First-principles data

| formula | expt. | functional | crystallographic density Dx [g cm⁻³] | energy relative to the most stable decomposition products [meV/atom] | crystal binding energy relative to isolated atoms [eV per atom] |
|---|---|---|---|---|---|
| chalcopyrite AgInS2 | density = 5 g/cm³ (chalcopyrite, X-ray) | r2SCAN | 4.84 | -31 | 3.37 |